Computed values

| Compound | Symmetry | System | Theory | Formation energy [eV atom⁻¹] |
|---|---|---|---|---|
| Ga3AlIn2N6 | P31m, #157 | - | DFT (r2SCAN) | -0.59 |
| Ga2AlBAs4 | P3m1 | - | PET-MAD-S 1.6 (machine-learned potential) | -0.24 |
| SnPb3 | P3m1 | - | DFT-LDA | 0.26 |
| Bi3SbSeTe5 | Cm, #8 | two-dimensional crystal, 1-layer | r2SCAN+rVV10 | -0.19 |